DFT results

formula & case & functional & remark & binding energy versus interstitial H 5.8 Å into amorphous Al$_{2}$O$_{3}$, positive if bound, n-type limit with E$_{F}$ at the a-In$_{3}$GaZn$_{2}$O$_{8}$ CBM [eV] \\
\hline
defect complex of an oxygen vacancy and an added hydrogen atom near the a-Al$_{2}$O$_{3}$/a-In$_{3}$GaZn$_{2}$O$_{8}$ heterointerface & 0.4 Å into the amorphous Al2O3 from interface 2 & HSE06 & one site in one model; a nearby site is lower; a lower state of another sort isn't counted; includes a wider rearrangement of the stack; a lower structure may be missing; not checked against measurements & -0.19 \\